First-principles data

Crystal	Symmetry	Theory	Formation energy [eV per atom]
monoclinic V2NiS4	C2/m, no. 12	DFT-PBE	-0.81